First-principles data

1. Cu4CrSe5 (R-3m, No. 166): r²SCAN+rVV10 formation energy -0.33 eV per atom